compound & system & method & remark & harmonic wavenumber [cm-1] \\
\hline
SiO$_{2}$ (amorphous, surface OH: 4.1 nm⁻²) & band of the bend of OH bonded to Si (mixed with the Si-O stretch of OH bonded to Si; motion of the slab's own bonds; the 3rd highest in wavenumber of 3 such; one mode per cell) at the reacting site before the step (O)2Hf(NEtMe)2* + H2O → (O)2Hf(NEtMe)(OH)* + HNEtMe (earlier: Hf(NEtMe)4 binds at O-H and loses NEtMe as HNEtMe, then the grafted group loses NEtMe as HNEtMe to another O-H), cell covering 1.5 square nanometres & rev-vdW-DF2 & such values missed their lab check in r2SCAN+rVV10; one small patch, and a learned potential made the glass; less sure, as it couples to atoms that were held & 840 \\
NH$_{2}$/H-terminated Si(100)-(2×1) (one of each per dimer, all NH$_{2}$ on the same side of the dimer row) & band of the Hf-N stretch of NH bonded to Hf and Si (one mode per cell) at the reacting site after the step N-H* + Hf(NEtMe)4 → N-Hf(NEtMe)3* + HNEtMe, cell covering 1.2 square nanometres & rev-vdW-DF2 & the product may have lower forms & 453 \\